Simulation summary

compound & symmetry & functional & mass-specific isochoric heat capacity at 298 K [kJ/(kg K)] \\
\hline
CaLa2PtO6 (calcium lanthanum platinum oxide) & P21/c & r²SCAN & 0.332 \\
KVH2Cl8 & P-1 & r²SCAN+rVV10 & 0.688 \\